Computed values

| crystal | symmetry | case | theory | remark | optimized spacing between layers 1 and 2, counted from the top surface [angstrom] | optimized spacing between layers 2 and 3, counted from the top surface [angstrom] | optimized spacing between layers 3 and 4, counted from the top surface [angstrom] |
|---|---|---|---|---|---|---|---|
| WC | P-6m2 | free-standing 1.75 nm thick (11-20) film, 12 atomic layers | r2SCAN | magnetic here, unlike the bulk, perhaps spuriously | 1.318 | 1.473 | 1.451 |